We ran r2SCAN on YTa<sub>3</sub>N<sub>6</sub> (space group Cmcm) and found that its volume is 12.3 Å³/atom.
When TlBaF5 (space group P212121) is calculated with r2SCAN+rVV10, the volume is 14.5 Å³/atom.
We ran r2SCAN+rVV10 on ScCrTaO<sub>7</sub> (space group C2/m) and found that its volume is 14.1 Å³/atom.
When Li<sub>2</sub>BaI<sub>4</sub> (space group I422) is calculated with r2SCAN, the volume is 37.5 Å³/atom.
We ran r2SCAN on Sc<sub>2</sub>GaO<sub>4</sub> (space group P2<sub>1</sub>/c) and found that its volume is 12.4 Å³/atom.
When MoO (space group I4/mmm) is calculated with r2SCAN, the volume is 13.2 Å³/atom.
We ran r2SCAN on Ni<sub>2</sub>C (space group R-3m) and found that its volume is 9.0 Å³/atom.
When La<sub>3</sub>Au<sub>5</sub>Si<sub>2</sub> (space group P3m1) is calculated with r2SCAN, the volume is 23.2 Å³/atom.
When Fe3Sb (space group P63/mmc) is calculated with r2SCAN, the volume is 14.4 Å³/atom.
We ran PBEsol on Fe<sub>3</sub>AgAl<sub>2</sub>B<sub>3</sub> (space group Cmcm) and found that its volume is 10.1 Å³/atom.
When Li<sub>2</sub>CoSn<sub>5</sub> (space group C2) is calculated with r2SCAN, the volume is 23.6 Å³/atom.
We ran r2SCAN on Be<sub>2</sub>B<sub>6</sub>O<sub>11</sub> (space group P-1) and found that its volume is 7.1 Å³/atom.
When CuSnCl3 (space group R-3c) is calculated with rev-vdW-DF2, the volume is 26.8 Å³/atom.
When ReIrB<sub>2</sub> (space group P-6m2) (no spin) is calculated with r2SCAN, the volume is 10.6 Å³/atom.
When Ti<sub>2</sub>RuO<sub>6</sub> (space group I4<sub>1</sub>/amd) is calculated with r2SCAN, the volume is 11.6 Å³/atom.
We ran r2SCAN on Y4O5 (space group I4cm) and found that its volume is 16.7 Å³/atom.
When NiBeSi (space group Cmce) is calculated with r2SCAN, the volume is 11.2 Å³/atom.
We ran r2SCAN+rVV10 on Co<sub>2</sub>Te<sub>3</sub> (space group R-3) and found that its volume is 20.7 Å³/atom.
We ran r2SCAN+U on Cu<sub>3</sub>VO<sub>3</sub> (space group C2/m) and found that its volume is 11.0 Å³/atom.
When Ti<sub>4</sub>NbAl (space group P3m1) is calculated with r2SCAN, the volume is 17.0 Å³/atom.
When Mg<sub>2</sub>FeRuO<sub>6</sub> (space group R3) is calculated with r2SCAN, the volume is 10.3 Å³/atom.
When Al<sub>2</sub>Hf<sub>3</sub>N<sub>5</sub> (space group P3m1) is calculated with r2SCAN, the volume is 11.5 Å³/atom.
We ran r2SCAN+U+rVV10 on BiV<sub>3</sub>O<sub>6</sub> (space group Cc) and found that its volume is 11.3 Å³/atom.
We ran r2SCAN+rVV10 on Pt3InAs5 (space group Pca21) and found that its volume is 18.8 Å³/atom.